{"compound": "antipolar orthorhombic (Pbca) HfO2 with Sr on 3.12% of the cation sites and compensating vacancies on 1.56% of the O sites", "system": "clamped to the polar phase's (001) plane at 0% biaxial strain, in its own lowest orientation, one quasi-random Hf31SrO63 cell", "method": "r2SCAN+rVV10", "Bader charge of Sr (average) [e]": 1.60, "Bader charge of Hf (average) [e]": 2.73, "Bader charge of O (average) [e]": -1.37}
{"compound": "NH3 adsorbed on Si/Ti-terminated C54-TiSi2(131) (axes a < b < c)", "method": "rev-vdW-DF2", "ΔZPE of adsorption [eV]": 0.09, "net Bader charge of the adsorbate [e]": 0.05, "adsorption-induced work function change at a coverage of one adsorbate per 1.11 nm² [eV]": -0.75, "harmonic ν_max of the adsorbate [cm⁻¹]": 3449}
{"compound": "cubic Mo3Al", "space_group": "Pm-3n", "system": "interstitial Mo", "method": "DFT (PBEsol)", "remark": "the same calculation in r2SCAN missed its lab check on diffusion in compounds", "barrier height for migration [eV]": 0.33, "Q (formation plus migration), stoichiometric crystal at 300 °C [eV]": 7.94}
{"compound": "IrAl (CsCl prototype), Σ5 (310)[001] symmetric tilt GB, Cl on Al site", "system": "0.85 nm² per solute atom", "method": "DFT (PBEsol)", "remark": "not checked against measurements; the solute relaxes over 1 Å off that site", "ΔE_seg for the lowest-energy segregation site, bulk IrAl substitutional reference (negative = attractive) [eV]": -2.26}